ZrTi2Pd3Zn6 [Imm2, no. 44] / DFT (PBEsol) / V/N: 14.7 Å³/atom
Al5N3O3 [Pmm2, no. 25] / DFT-LDA (remark: doubtful) / hole effective mass (harmonic mean over directions): 2.334 m_e
YIn2SbTe6 [Pm] / rVV10 / V/N: 34.3 Å³/atom
SnGeSeTe [P21/m, no. 11], -1% uniaxial strain along [010] / optB88-vdW / strain energy: 0.396 meV atom⁻¹ / uniaxial stress σ (positive in tension): -0.434 GPa
NbIrCo2 [P4/mmm, no. 123], -0.8% biaxial strain in the (110) plane / r2SCAN meta-GGA / lowest ω_opt(Γ) (< 0 if imaginary): 156.0 1/cm / EPC constant λ: 0.216 / conduction-electron mean free path at 300 K: 12.87 nm
Cd4Sb3AsBr4 [Cm, no. 8] / rVV10 / shear modulus (VRH average): 12.23 GPa / Young's modulus E in the Hill approximation: 30.24 GPa / largest normal-mode wavenumber at the simulation cell's Brillouin-zone center: 201.6 1/cm / Poisson's ratio (Voigt–Reuss–Hill average): 0.236
Nb2ZrTiN4 [P3m1] / vdW-DF3-opt2 / V/N: 10.6 Å³/atom
Mg2Cu6B [Fm-3m, no. 225] / r2SCAN meta-GGA / V/N: 12.5 Å³/atom